Calculated properties

formula; symmetry; case; theory; remark; result
orthorhombic TiGeSi; F222; (110)-oriented surface, 6.4 Å thick layer; LDA; -; calculated E_gap 0.00 eV
monoclinic Hf2ZrCN2; Pm; -; PET-OMat-S (machine-learned potential); -; average volume per atom 12.1 A^3/atom
Bi2SSeTe; -; sheet; PBEsol; doubtful; hole effective mass mh* harmonically averaged over directions 0.405 m₀
KO3Cl phase II; R3m; (11-20)-oriented surface, 11.4 Å thick layer; SevenNet-0 (machine-learned potential); -; γ_surf 0.12 J/m^2
monoclinic ScYO3 (scandium yttrium oxide); Cm; -; r²SCAN+D3(BJ); -; "mean electronic dielectric constant ε∞ 4.046; directionally averaged long-wavelength refractive index 2.011"
trigonal MoSi3C4; P3m1; (11-20)-oriented surface, 4.6 Å thick layer; revPBE; doubtful: it includes the strain energy of another functional's geometry; γ_surf 2.31 J/m^2
rhombohedral Al4P3As; R3m; -; SevenNet-l3i5 (machine-learned potential); -; enthalpy of formation -0.61 eV atom⁻¹
rhombohedral ScGaN2 (scandium gallium nitride); R-3m; aluminum-for-gallium substitution, +1% (0001) biaxial strain ({111} of the parent cubic lattice), 1 out of 7 replaced; PBE; -; "a-axis lattice constant 3.173 Å; c 14.84 Å; average distance from the dopant site to its 6 nearest neighbors 2.139 Å; volumetric strain based on volume per atom -0.273 %"
orthorhombic CoNi3B2 (cobalt nickel boride); Fmm2; -; PET-OMat-S (machine-learned potential); without LO-TO splitting; highest optical phonon frequency at Γ 492 cm⁻¹
RuAl2; P4/mmm; Ge substituting for Al, 1 in 16; PBEsol; -; "a-axis lattice constant 4.182 Å; c 2.837 Å; average distance from the dopant site to its 10 nearest neighbors 2.761 Å; volumetric strain based on volume per atom -0.020 %"
B1 YAs; -; (001)-oriented surface, 14.6 Å thick layer; PET-OMAD-S (machine-learned potential); -; γ_surf 0.76 J/m^2
rhombohedral IrSeTe; R3; bismuth-for-tellurium substitution (site 2 of 2), 1/8 substitution; PBE; doubtful; N(E) within ~0.4 eV of EF 0.632 states/eV per atom